crystal  case  method  remark  initial-state energy relative to the isolated neutral dangling bond and gas-phase H2S [eV]  final-state energy on the reaction path, measured from the unreacted neutral dangling bond and isolated H2S [eV]
a Si dangling bond (backed by two Ge and one O) near the interface of HfO2/SiO2 on Si0.75Ge0.25(001) strained to Si  0.4 Å into the Si0.75Ge0.25 from interface 4, the lower (001) face of Si0.75Ge0.25 against SiO2, total charge 0, reaction: among the atoms of Si• + H2S, a step that breaks Hf-S and forms Si-S and Hf-H  r²SCAN+rVV10  one path at one site in one model; not checked against measurements  -0.96  -0.51